DFT results

Task: estimate the optB88-vdW//rev-vdW-DF2 result for Ti(NH2)Br3 adsorbed on N/Ti-terminated TiN(100) (remark: the same calculation in rev-vdW-DF2 missed its lab check).
Answer: formation energy (against Ti(s), HBr(g), NH3(g) and H2(g)) -8.46 eV

Task: estimate the PBEsol + Landauer transport result for interstitial O at the asymmetric 35.4° grain boundary (1 -4 1)/(-11 -4 5) (Σ27) in fcc Rh (site ranked 104 of 146 from the most stable by a learned potential, 1.09 solute atoms per nm²) (remark: the same calculation in r2SCAN missed its lab check on pure metals' clean boundaries).
Answer: specific resistance added to the clean boundary's 0.050 fΩ m², specific resistance 0.505 fΩ m², mean electron reflection probability (incident from the (1 -4 1) grain) 54.3 %, mean electron reflection probability (incident from the (-11 -4 5) grain) 54.0 % and Landauer conductance per area 1.071 ×10¹⁵ S/m²

Task: estimate the RPBE on rescaled r2SCAN geometries result for a freestanding 0.72 nm thick membrane with (0001) surface orientation, made of TaN in P-6m2 (5-atomic-layer slab, Ta termination on both surfaces, 300 K, current ∥ [1-100]) (remark: not checked against measurements; functionals differ widely on its moments).
Answer: ballistic conductance per width 8.15 G₀/nm, ballistic conductance per cross-sectional area 0.868 ×10¹⁵ S/m², ratio to the bulk's ballistic conductance per area 21.0 and ratio to the bulk's conductivity (at the same constant relaxation time) 18.9

Q: What does scalar-relativistic r2SCAN give for a neutral Mg atom interacting with a neutral Pd atom in vacuum (lowest-energy state found, μ > 0 for Pd(δ+) polarity)?
A: The dipole moment (0.5 Å apart) is 1.27 D, the dipole moment (0.6 Å apart) is 1.90 D, the dipole moment (0.7 Å apart) is 0.44 D, the dipole moment (0.8 Å apart) is 0.66 D, the dipole moment (0.9 Å apart) is 2.14 D and the dipole moment (1 Å apart) is 3.86 D.

Q: What does DFT-r2SCAN give for Zn substituting for Al at the Σ3 (112)[1-10] symmetric tilt grain boundary in CsCl-type RuAl (1.15 solute atoms per nm²) (remark: not checked against measurements)?
A: The segregation energy from the same sort of site in bulk RuAl (negative if bound) (most stable site) is -0.29 eV.

Q: What does RPBE give for substitutional Cl at the Ir site of the Σ5 (310)[001] symmetric tilt grain boundary in CsCl-type IrAl (1 solute atom per 0.85 nm²) (remark: not checked against measurements)?
A: The Rice-Wang change in the work of separation per solute atom (negative if embrittling) (solute at its most stable site on either fracture surface) is -3.79 eV.

Q: What does DFT-r2SCAN give for an O atom (bonded to 2 In and 1 Ga; 2.46 Å from the defect) at interstitial H (charge -1; as H on metal; nearest metals Ga at 1.7 Å, In at 1.9 Å, Zn at 2.7 Å, In at 3.1 Å and Zn at 3.2 Å) in amorphous In-Ga-Zn oxide (In:Ga:Zn = 1:1:2) (remark: such values missed their lab check; a learned potential made the glass; usually not the lowest form at this charge)?
A: The quadrupole coupling C_Q of ¹⁷O is 5.70 MHz and the field-gradient asymmetry η is 0.39.

Q: What does transition-state theory on r2SCAN+rVV10 give for one He atom in amorphous Al2SiO5 (remark: not checked against measurements; a learned potential made the glass; uncertain by an order of magnitude or more; a real film may be far more permeable)?
A: The log10 of the permeability in mol/(m s Pa) (dilute gas, 25 °C, median over 5 cells) is -29.8, the log10 of the permeability in mol/(m s Pa) (dilute gas, 200 °C, median over 5 cells) is -23.7, the log10 of the permeability in mol/(m s Pa) (dilute gas, 400 °C, median over 5 cells) is -20.7 and the log10 of the permeability in mol/(m s Pa) (dilute gas, 900 °C, median over 5 cells) is -17.5.

Q: What does rev-vdW-DF2 give for an ordered monolayer of the sulfonic acid C4H10O3S (R-SO3H → RSO3* + H*, R = butyl, H* on a surface anion) on clean (001) surface of monoclinic WO3 (remark: this kind of calculation missed its lab check; at one density or more, protons moved, so the layer isn't quite the equation's product)?
A: The packing density with the lowest energy per molecule (out of 1.84 and 3.69) is 1.84 molecules/nm².

Q: What does HSE06-D3(BJ)//r2SCAN+rVV10 give for the etch step (*C)3Si(OH) + HCl(g) → (*C)3SiCl + H2O(g) (HCl replacing OH) on OH/4H-SiC(0001) (1 OH per surface Si site) (0.98 nm² surface cell) (remark: not checked against measurements; on the hexagonally stacked one of this polytype's two terraces)?
A: The adsorption energy before reaction (negative if bound) is -0.33 eV, the reaction energy (from the separated reactants to the separated products) is 0.30 eV, the reaction energy (from the separated reactants to the adsorbed products, before desorption) is -0.15 eV and the desorption energy of the gaseous product is 0.44 eV.

Q: What does DFT-PBEsol give for interfacial Co in the Mo(110)/Si3N4(0001) coincidence interface (beta polymorph of Si3N4) (solute coverage 1 atom per 1.05 nm², 15:2 coincidence cell, 19.5° rotation, Si3N4 strained 3.6% and 1.5%) (remark: not checked against measurements; an idealized interface, with no sites tried inside the Si3N4)?
A: The segregation energy from a substitutional site in bulk Mo (negative if bound) (most stable site) is -1.60 eV.

Task: estimate the HSE06 on r2SCAN+rVV10 geometries result for a vacuum-separated HfO2 (100) slab containing 8 cation planes and constructed from the cubic structure (space group Fm-3m) (pristine surface, fixed symmetry) (remark: not checked against measurements; keeps its phase only while its symmetry is held; the k-mesh can miss a band edge).
Answer: ionisation energy (mean of both faces) 7.60 eV, electron affinity (mean of both faces) 4.01 eV and theoretical band gap (counting any surface states) 3.59 eV

Q: What does PBEsol ΔSCF on HSE06 geometries give for a Zr atom (bonded to 6 O at 2.04 to 2.25 Å; 2.3 Å from the defect's centre; 1.0 Å into the orthorhombic Hf0.5Zr0.5O2 from the interface) at an O vacancy (charge -1; spin moment 1 μB; 0.3 Å into the orthorhombic Hf0.5Zr0.5O2 from the interface) in a stack of orthorhombic Hf0.5Zr0.5O2(100)/amorphous SiO2 stack (remark: atoms' shifts narrowly missed their lab check; one small model of the interface; the alloy is an ordered stand-in; includes a move of the unpaired electrons, which photoemission may not show)?
A: The final-state (screening) part of the Zr 3d shift (relative to the mean line inside the orthorhombic Hf0.5Zr0.5O2 without the defect) is -0.66 eV.

Task: estimate the DFT (LDA) result for germanium-doped tetragonal-phase HfO2 (P42/nmc), doping level 25% of cation sites (relaxed lattice parameters and positions (zero stress), one Hf24Ge8O64 SQS, no configurational averaging) (remark: the same calculation in r2SCAN+rVV10 missed its lab check; the monoclinic phase is strongly distorted; the tetragonal cell is distorted, and is tetragonal only on average).
Answer: energy relative to the monoclinic phase 8.4 meV per formula unit

Q: What does PBE0-D3(BJ)/SMD//B3LYP-D4 give for the aqueous cleavage of the Si-O bond of Si(OH)F2-OSiH3 (a cluster model of SiO2) by H2F3⁻ (3 further explicit waters, etchant at 1 mol/L, associative path) (remark: this method missed its lab check; the change with temperature is unreliable)?
A: The log10 of the Eyring rate per bond in s⁻¹ (80 °C, 1 mol/L of etchant) is 6.9.

Task: estimate the DFT-r2SCAN result for P42/nmc tetragonal ZrO2, Y on 6.25% of cation sites, compensating O vacancies on 1.56% of O sites (lattice-matched to the polar phase's (001) plane under -2% biaxial strain, own minimum-energy orientation, cation disorder from a single Zr30Y2O63 SQS) (remark: the same calculation in r2SCAN+rVV10 missed its lab check).
Answer: mean static permittivity (at fixed strain) 37.5, static permittivity normal to the film (at fixed strain, with its fourfold axis in the film's plane) 48.6, lowest principal static permittivity (at fixed strain) 20.7, middle principal static permittivity (at fixed strain) 42.0 and highest principal static permittivity (at fixed strain) 49.7

Q: What does CCSD(T)//ωB97X-D3(BJ) give for the gas-phase dissociative ionization e⁻ + MoO2Et → Mo(O)Et⁺ (rearranged) + O + 2 e⁻ (remark: not checked against measurements; some of this molecule's thresholds have a large triples correction; a ground state's spin is unsure)?
A: The thermochemical threshold energy at 0 K is 14.05 eV.

Q: What does non-spin-polarized r2SCAN+rVV10//rev-vdW-DF2 in VASP give for the reaction CH2C(C)C(C)CHO* + O* → CH2C(C)C(C)CO* + OH* on the Ru(0001) surface (remark: the same calculation in rev-vdW-DF2 missed its lab check; these minima needn't be the lowest)?
A: The forward barrier from the local minimum just before the transition state is 1.293 eV and the reverse barrier from the local minimum just after the transition state is 0.861 eV.

Task: estimate the rev-vdW-DF2//r2SCAN+rVV10 result for the reaction Si (adatom) + In (top layer) → Si (top layer) + In (adatom) (incorporation of an adatom) on bare InP(110) (1.47 nm² surface cell) (remark: not checked against measurements).
Answer: incorporation energy (negative if favourable) -1.41 eV

Task: estimate the harmonic transition-state theory on rev-vdW-DF2 result for the reaction Al(CH3CH(CH2)CH3)2(CH2CHCH2)* → Al(CH3CH(CH2)CH3)2* + CH2CHCH2* on Al/Ni-terminated NiAl(110) (remark: this method missed its lab check on barriers).
Answer: log10 of the forward rate constant in s⁻¹ (200 °C) 11.0, log10 of the forward rate constant in s⁻¹ (300 °C) 11.3, log10 of the forward rate constant in s⁻¹ (400 °C) 11.4, log10 of the backward rate constant in s⁻¹ (300 °C, per site at unit coverages) 7.6 and log10 of the reaction probability per collision from the gas (300 °C) 0.0

Q: What does ωB97M-V//ωB97X-D3(BJ) give for the gas-phase dissociative ionization e⁻ + SnMe(NMe2)2 → Sn(NMe2)2 + CH3⁺ + 2 e⁻ (remark: not checked against measurements)?
A: The thermochemical threshold energy at 0 K is 10.69 eV.

Task: estimate the r2SCAN + transition-state theory with a kT/h prefactor result for normal O site near the interface of an amorphous Al2O3 film on amorphous InGa3Zn2O8 (1.9 Å into the amorphous Al2O3 from interface 1, total charge +1, reaction: O-H → H on another O, sought towards the channel's middle) (remark: one path at one site in one model; may include a change elsewhere in the stack; not checked against measurements).
Answer: log10 of the zero-point-corrected forward rate per second (at 125 °C) 1.9, log10 of the zero-point-corrected forward rate per second (at 400 °C) 6.6, log10 of the zero-point-corrected reverse rate per second (at 125 °C) 5.5 and log10 of the zero-point-corrected reverse rate per second (at 400 °C) 8.7

Task: estimate the r2SCAN+rVV10 result for a free-standing (101) film of 6 cation layers cut from rutile (P42/mnm) SnO2 (with 1 × (O replaced by 2 F) on each face per 27 Å² cell) (remark: not checked against measurements).
Answer: spacing between cation layers 1 and 2 (counted from the surface, mean of both faces) 2.631 Å, spacing between cation layers 2 and 3 (counted from the surface, mean of both faces) 2.661 Å and spacing between cation layers 3 and 4 (counted from the surface, mean of both faces) 2.651 Å

Task: estimate the CCSD(T)//PBE0-D3(BJ) result for the gas-phase reaction BiH2(SH) → BiH + H2S (remark: not checked against measurements; spin-orbit coupling is treated only roughly).
Answer: reaction enthalpy at 298 K 46.3 kJ/mol

Task: estimate the a collision-limit estimate on ωB97M(2)//PBE0-D3(BJ) result for the gas-phase reaction [In(vinyl)3]2 → 2 In(vinyl)3 (remark: not checked against measurements).
Answer: log10 of an upper bound on the high-pressure rate constant in s⁻¹ (200 °C) 10.0, log10 of an upper bound on the high-pressure rate constant in s⁻¹ (300 °C) 11.6 and log10 of an upper bound on the high-pressure rate constant in s⁻¹ (400 °C) 12.6

Task: estimate the LAK + Boltzmann transport with a constant relaxation time result for RhGa3 in Cmcm (r2SCAN structure, axes a < c < b) (remark: the same calculation in r2SCAN missed its lab check on Hall coefficients for a constant mean free path).
Answer: ordinary weak-field Hall coefficient at 295 K (negative if electron-like) (field along a) 4.59 ×10⁻¹⁰ m³/C, ordinary weak-field Hall coefficient at 295 K (negative if electron-like) (field along b) 2.85 ×10⁻¹⁰ m³/C, ordinary weak-field Hall coefficient at 295 K (negative if electron-like) (field along c) 1.60 ×10⁻¹⁰ m³/C and ordinary weak-field Hall coefficient at 295 K (negative if electron-like) (averaged over directions) 3.01 ×10⁻¹⁰ m³/C

Q: What does CCSD(T)//ωB97X-D3(BJ) give for the reaction ZrClBr(g) → ZrCl(g) + Br(g) (remark: not checked against measurements; a ground state's spin is unsure)?
A: The bond dissociation energy at 0 K is 4.78 eV.

Q: What does DFT-HSE06 give for Fe on Si's site in alpha-quartz SiO2 in P3221 (charge -2, spin 2, about C2 symmetry, nucleus: O with 2 Si at 1.59 to 1.63 Å, 4.44 Å from the atom with the most spin, mean of 2 alike)?
A: The isotropic ¹⁷O hyperfine coupling a is -0.76 MHz, the axial ¹⁷O hyperfine coupling b (A∥ = a + 2b) is -0.15 MHz, the quadrupole coupling eQVzz/h of ¹⁷O is -5.21 MHz, the field-gradient asymmetry η is 0.24, the net spin on the atom (in its Voronoi cell) is 0.002 electrons and the net p spin on the atom (in its PAW sphere) is 0.001 electrons.

Task: estimate the ωB97X-D3(BJ) result for gaseous Ta(NEt)I3 (name: (ethylimido)triiodotantalum).
Answer: zero-point energy 2.006 eV

Q: What does DFT-r2SCAN give for diffusion of the Ni self-interstitial along the (101) twin boundary in MnP-type NiSi (remark: not checked against measurements; a path might leave an antisite behind)?
A: The migration barrier (along [-101]) is 1.99 eV, the migration barrier in the easiest direction minus the bulk's is -1.82 eV and the migration barrier in the easiest direction minus the bulk's, plus the segregation energy is -3.40 eV.

Task: estimate the ωB97M-V/SMD//B3LYP-D4 with 12 explicit outer waters and a learned potential's vibrations result for the aqueous conversion of [TaF2(OH)4]⁻ (octahedral, singlet) to [TaOF2(OH)2(H2O)]⁻ (octahedral, singlet) (balanced by liquid water) (remark: not checked against measurements; unsure by about 10 kJ/mol).
Answer: standard Gibbs energy change at 25 °C 8.0 kJ/mol

Q: What does LAK on r2SCAN geometries give for an O atom (bonded to 2 Ga and 1 Zn; 2.50 Å from the defect) at interstitial H (charge -1; as a hydroxyl; nearest metals Zn at 2.5 Å, In at 2.5 Å, In at 2.7 Å, Zn at 2.7 Å and Zn at 2.8 Å) in a-InGaZnO4 obtained at a quenching rate of 270 K ps⁻¹ (remark: such values missed their lab check; a learned potential made the glass; the structure isn't a minimum in HSE06; it may ionize in a larger cell; metals trap two of the electrons, and in HSE06 such forms are almost never as stable as charge +1; includes a lasting rearrangement of the glass)?
A: The quadrupole coupling C_Q of ¹⁷O is 4.82 MHz.